Simulation summary

Task: estimate the DD-RSH-CAM result for a Bi-on-Al substitution in Ga3AlP4 in No. 215 (ordered alloy).
Answer: d_min(Bi–P), q = +2 2.55 angstrom and Bi displacement from the ideal lattice site, charge state +2 0.00 angstrom